When Rb3RhO4 (I4/mmm) is calculated with r2SCAN, the lattice parameter along the a axis is 6.547 Å, the cell length c is 7.322 Å, the volumetric mass density is 4.479 g/cm^3, the average nearest-neighbor distance ⟨d<sub>NN</sub>⟩ is 2.252 Å, the minimum first-shell distance around O is 1.854 Å and the maximum first-shell O–neighbour separation r<sub>max</sub> is 1.854 Å.